According to DFT-LDA, LiBiS2 (R-3m) (+1.5% biaxial strain in the (0001) plane) has an energy relative to the unstrained cell of 2.922 meV/atom and a mean in-plane stress, positive in tension of 1.632 GPa.
According to BLYP+D3, cubic Ca2Sn (+2% uniaxial deformation along [001], cell otherwise fixed) has an energy relative to the unstrained cell of 2.591 meV/atom and a uniaxial stress, positive in tension of 1.180 GPa.
According to GGA-PBEsol, zinc-blende CdTe (F-43m) (+1.5% [110] uniaxial strain) has an energy relative to the unstrained cell of 0.941 meV/atom and a uniaxial stress, positive in tension of 0.588 GPa.
At the WC level, hexagonal ZnS (-4.5% [1-100] uniaxial strain) shows an energy relative to the unstrained cell of 11.62 meV/atom and a uniaxial stress, positive in tension of -4.101 GPa.